Within rVV10, Hf4Ni4BiSb3 (space group P21/m) is found to have a volume per atom of 22 Å3/atom.